First-principles data

Crystal	Space group	System	Method	Remark	Result	measured
Co$_{5}$Pd$_{2}$	C2/m	-	r²SCAN	-	density of states N(E) averaged over approximately E$_{F}$ ± 0.2 eV 0.796 states/eV per atom; spin polarisation near the Fermi level -66.18 %; maximum site-projected spin moment 2.091 μB	-
Cd$_{4}$SSe$_{3}$	C2/m	(010)-oriented surface, film 3.9 angstroms in thickness	r²SCAN+SOC	-	electron affinity (EA) 4.15 eV	-
Ti$_{3}$Ru	Fm-3m	(110)-oriented surface, film 4.4 angstroms in thickness	r²SCAN+SOC	-	E$_{surf}$ 2.03 J m⁻²	-
Y$_{3}$Au$_{4}$Ga$_{2}$	C2/m	-	GGA-PBEsol	-	density of states N(E) averaged over approximately E$_{F}$ ± 0.2 eV 0.488 states/eV per atom	-
Co$_{2}$Cu$_{2}$Al	R-3m	(10-11)-oriented surface, film 8.8 angstroms in thickness	GGA-PBEsol	-	E$_{surf}$ 1.82 J m⁻²	-
CdWSe$_{4}$	Pnc2	-	HSE	doubtful: it includes the strain energy of another functional's geometry	formation energy from the elements -0.16 eV per atom	-
Ta$_{3}$MoN$_{4}$	P2/m	C at the N position (next to 1 Mo and 5 Ta), site fraction 1/16	HSE	-	density of states N(E) averaged over approximately E$_{F}$ ± 0.4 eV 0.270 states/eV per atom	-
high quartz (SiO$_{2}$)	-	-	r²SCAN	-	a-axis length 5.062 Å; cell length c 5.544 Å; crystal density 2.433 g/cc; mean nearest-neighbour distance 1.609 Å; average distance d$_{avg}$ from Si to the 4 nearest atoms 1.609 Å	a = 4.997, c = 5.458 Å (β-quartz, high-temperature phase, listed with 575 C), density 2.533 g/cm³ (β-quartz, high-temperature phase)